LAK predicts that Cl on O's site in a stack of amorphous HfO2 between TiN(001) electrodes (2.4 Å from the electrode's outer plane at interface 1, at a site bonded to 2 Hf + 1 Ti, 8.6×10¹³ per cm²) (remark: one site in one model; includes a wider rearrangement of the stack; only its sign was checked against measurements) has a shift of the metal/oxide barrier for electrons (positive toward higher effective work function) of -0.10 eV.

r2SCAN gives interstitial O in a stack of amorphous HfO2 and amorphous SiO2 between TiN(001) electrodes with 1.7 more O per nm² (4.2 Å from the electrode's outer plane at interface 1 (with the amorphous HfO2), in the amorphous HfO2, 8.6×10¹³ per cm²) (remark: one site in one model; the defect moves or rebonds away from this site; includes a wider rearrangement of the stack; another form of the defect shifts it differently; only its sign was checked against measurements) a shift of the metal/oxide barrier for electrons (positive toward higher effective work function) of 0.18 eV.